Compound & Symmetry & Functional & Result \\
\hline
trigonal Ga$_{5}$La$_{3}$O$_{14}$Pt & P321, #150 & r2SCAN & conduction-band density-of-states effective mass 13 mₑ; N$_{c}$ at room temperature 1.2e+21 cm⁻³; energy separation between the two lowest conduction bands 0.04 eV; valence-band hole effective mass 3.1 mₑ; hole density-of-states effective mass 7.9 mₑ; 300 K effective density of valence-band states N$_{V}$ 5.5e+20 cm⁻³ \\
orthorhombic Al$_{2}$Ga$_{3}$P$_{3}$S$_{3}$ & Pmm2, #25 & r2SCAN & conduction-band density-of-states effective mass 0.53 mₑ; N$_{c}$ at room temperature 9.7e+18 cm⁻³; energy separation between the two lowest conduction bands 0.17 eV; valence-band hole effective mass 1.3 mₑ; hole density-of-states effective mass 3.3 mₑ; 300 K effective density of valence-band states N$_{V}$ 1.5e+20 cm⁻³ \\
C12H14CaN4O8 & C2/c & r2SCAN+rVV10 & conduction-band density-of-states effective mass 12 mₑ; N$_{c}$ at room temperature 1.1e+21 cm⁻³; energy separation between the two lowest conduction bands 0.00 eV; valence-band hole effective mass 3.2 mₑ; hole density-of-states effective mass 5.6 mₑ; 300 K effective density of valence-band states N$_{V}$ 3.4e+20 cm⁻³ \\
Ag2VO2(AsO4) & P-1 & r2SCAN & conduction-band density-of-states effective mass 6.9 mₑ; N$_{c}$ at room temperature 4.5e+20 cm⁻³; energy separation between the two lowest conduction bands 0.18 eV; valence-band hole effective mass 5.2 mₑ; hole density-of-states effective mass 8.3 mₑ; 300 K effective density of valence-band states N$_{V}$ 6e+20 cm⁻³ \\
triclinic C$_{7}$H$_{17}$EuO$_{11}$ & P$\bar{1}$, #2 & r2SCAN+rVV10 & conduction-band density-of-states effective mass 14 mₑ; N$_{c}$ at room temperature 1.3e+21 cm⁻³; gap to the next-higher conduction band in the same spin channel 0.00 eV; energy offset to the CBM of the other spin channel 3.86 eV; in-plane effective mass of holes 42 mₑ; hole density-of-states effective mass 15 mₑ \\
monoclinic Li$_{2}$CuFeO$_{4}$ & P2/m & r2SCAN+U & conduction-band density-of-states effective mass 5.3 mₑ; N$_{c}$ at room temperature 3.1e+20 cm⁻³; gap to the next-higher conduction band in the same spin channel 0.51 eV; valence-band hole effective mass 2.3 mₑ; hole density-of-states effective mass 4.0 mₑ; 300 K effective density of valence-band states N$_{V}$ 2e+20 cm⁻³ \\
monoclinic CaCrNbO$_{6}$Sr & Pc, #7 & r2SCAN+U & conduction-band density-of-states effective mass 3.0 mₑ; N$_{c}$ at room temperature 1.3e+20 cm⁻³; gap to the next-higher conduction band in the same spin channel 0.00 eV; valence-band hole effective mass 12 mₑ; hole density-of-states effective mass 14 mₑ; 300 K effective density of valence-band states N$_{V}$ 1.3e+21 cm⁻³ \\
triclinic Br$_{7}$OsTl$_{3}$ & P1, #1 & r2SCAN+rVV10 & conduction-band density-of-states effective mass 3.7 mₑ; N$_{c}$ at room temperature 1.8e+20 cm⁻³; gap to the next-higher conduction band in the same spin channel 0.07 eV; valence-band hole effective mass 5.1 mₑ; hole density-of-states effective mass 6.5 mₑ; 300 K effective density of valence-band states N$_{V}$ 4.2e+20 cm⁻³ \\
triclinic Br$_{11}$Na & P$\bar{1}$, #2 & r2SCAN+rVV10 & conduction-band density-of-states effective mass 1.9 mₑ; N$_{c}$ at room temperature 6.6e+19 cm⁻³; energy separation between the two lowest conduction bands 0.27 eV; valence-band hole effective mass 2.3 mₑ; hole density-of-states effective mass 3.3 mₑ; 300 K effective density of valence-band states N$_{V}$ 1.5e+20 cm⁻³ \\
trigonal Cs$_{2}$GdLaO$_{4}$ & P$\bar{3}$m1, #164 & r2SCAN & conduction-band density-of-states effective mass 1.3 mₑ; N$_{c}$ at room temperature 3.6e+19 cm⁻³; gap to the next-higher conduction band in the same spin channel 0.05 eV; valence-band hole effective mass 16 mₑ; hole density-of-states effective mass 12 mₑ; 300 K effective density of valence-band states N$_{V}$ 1e+21 cm⁻³ \\
trigonal KMoO$_{8}$S$_{2}$ & P$\bar{3}$, #147 & r2SCAN+U & conduction-band density-of-states effective mass 11 mₑ; N$_{c}$ at room temperature 8.9e+20 cm⁻³; gap to the next-higher conduction band in the same spin channel 0.00 eV; energy offset to the CBM of the other spin channel 0.18 eV; valence-band hole effective mass 25 mₑ; hole density-of-states effective mass 18 mₑ \\
rhombohedral Cs$_{3}$NpSc$_{3}$Se$_{8}$ & R$\bar{3}$m, #166 & r2SCAN+rVV10 & conduction-band density-of-states effective mass 6.4 mₑ; N$_{c}$ at room temperature 4e+20 cm⁻³; gap to the next-higher conduction band in the same spin channel 0.02 eV; valence-band hole effective mass 3.7 mₑ; hole density-of-states effective mass 3.7 mₑ; 300 K effective density of valence-band states N$_{V}$ 1.8e+20 cm⁻³ \\
monoclinic Ce$_{2}$N$_{6}$NbTa & P2$_{1}$/c, #14 & r2SCAN & conduction-band density-of-states effective mass 0.57 mₑ; N$_{c}$ at room temperature 1.1e+19 cm⁻³; energy separation between the two lowest conduction bands 0.27 eV; valence-band hole effective mass 0.33 mₑ; hole density-of-states effective mass 0.30 mₑ; 300 K effective density of valence-band states N$_{V}$ 4.2e+18 cm⁻³ \\
trigonal AsMnO$_{6}$V & P$\bar{3}$1c, #163 & r2SCAN+U & conduction-band density-of-states effective mass 0.88 mₑ; N$_{c}$ at room temperature 2.1e+19 cm⁻³; gap to the next-higher conduction band in the same spin channel 0.00 eV; energy offset to the CBM of the other spin channel 0.20 eV; valence-band hole effective mass 1.3 mₑ; hole density-of-states effective mass 1.7 mₑ \\
triclinic AsO$_{4}$Ta & P$\bar{1}$, #2 & r2SCAN & conduction-band density-of-states effective mass 1.7 mₑ; N$_{c}$ at room temperature 5.6e+19 cm⁻³; energy separation between the two lowest conduction bands 0.19 eV; valence-band hole effective mass 2.5 mₑ; hole density-of-states effective mass 2.7 mₑ; 300 K effective density of valence-band states N$_{V}$ 1.1e+20 cm⁻³ \\
rhombohedral Cs$_{2}$F$_{6}$SbTl & R3, #146 & r2SCAN & conduction-band density-of-states effective mass 1.7 mₑ; N$_{c}$ at room temperature 5.8e+19 cm⁻³; energy separation between the two lowest conduction bands 0.00 eV; valence-band hole effective mass 1.5 mₑ; hole density-of-states effective mass 1.4 mₑ; 300 K effective density of valence-band states N$_{V}$ 4.3e+19 cm⁻³ \\